Ga2AlN2P (P3m1, trigonal), neutral Ga vacancy (next to 1 N), 24 atoms per supercell
functional: DFT-r2SCAN
density of states N(E) averaged over approximately EF ± 0.4 eV: 0.133 states/eV per atom

CaCuO2 (P4/mmm), Si substituting for Cu, 1 in 8
functional: DFT-PBEsol
density of states N(E) averaged over approximately EF ± 0.4 eV: 0.222 states/eV per atom